DFT results

## Pd diffusion in bulk hcp Ru
RPBE results
remark: the same calculation in r2SCAN missed its lab check
migration barrier of the pair of substitutional Pd and a vacancy on Ru sites: 2.19 eV